Computed values

Crystal, System, Theory, Remark, ΔE_rxn (separated reactants → product) [eV]
"Si(100)-(2×1), with one H on each dimer atom", "etch step (*Ge)2(*GeH)SiH + H(g) → (*Ge)(*GeH)SiH2 + *Ge• (H• breaking the Si-Ge back bond, from the Si side; Ge in place of three of the site's Si neighbours), 1.18 nm² cell", r2SCAN+rVV10, not checked against measurements, -1.16